formula	symmetry	method	electron band mass [m0]
Er$_{2}$S$_{3}$	No. 11	r²SCAN	0.72